Formula  Symmetry  System  Method  Remark  Result
MgCN2  R-3m  (11-20) surface, 6.5 Å film  DFT-PBEsol  -  specific surface energy 0.70 J/m2
Ti4Nb3Pd  Pmmm, no. 47  neutral point defect Pd_{Nb} (site 1 of 2), supercell size: 32 atoms, reference: pure elements  hybrid DFT (HSE06)  doubtful: it includes the strain energy of another functional's geometry  energy of formation -1.90 eV
IrRhNi2Al4(11-20) surface  R-3m, no. 166  4.2 Å thick film  r2SCAN+rVV10  -  DOS near EF (about ±0.2 eV) 0.560 states/eV per atom
chalcopyrite CdSnSb2(1 1 0) surface  -  18.4 Å thick film  DFT-PBEsol  -  VBM depth below vacuum 4.52 eV
Pt4Cu3Al  C2/m  (100) surface, 3.9 Å film  hybrid DFT (HSE06)  -  theoretical VBM–CBM gap 0.00 eV
TeO2(1 0 0) surface  Fdd2, no. 43  9.7 Å thick film  hybrid DFT (HSE06)  -  average nearest-neighbor distance ⟨dNN⟩ 1.849 Å; film thickness (nucleus to nucleus) 9.688 Å; shortest interatomic distance d_min 1.784 Å
CaPdAlSi2  I-4m2, no. 119  point defect As_{Si}, 1/18 substitution  AM05  -  DOS near EF (about ±0.4 eV) 0.225 states/eV per atom
Y3SbO7  Cmcm  Ge substituting for Sb, 1 in 4  r2SCAN+rVV10  -  cell spin magnetic moment 1 μB; maximum site-projected spin moment 0.177 μB
HfRh2Co  P4/mmm, no. 123  -  PBEsol+DMFT  -  maximum long-time d-shell magnetic moment in the paramagnetic phase 1.365 μB; largest unscreened (instantaneous) d-shell local moment 1.797 μB
ordered PtS0.4Se0.6Te  P3m1, no. 156  neutral point defect Se_{Pt} (site 2 of 5), supercell size: 60 atoms, reference: pure elements  r2SCAN+SOC  doubtful: it includes the strain energy of another functional's geometry  energy of formation 1.94 eV
CaMg2LaAg4  R-3m, no. 166  neutral point defect V_{Ca}, cell size N_atoms = 32  hybrid DFT (HSE06)  -  DOS near EF (about ±0.4 eV) 0.491 states/eV per atom
MoNiAs(10-10) surface  P-62m, no. 189  10.3 Å thick film  DFT (r2SCAN)  -  work function φ 4.21 eV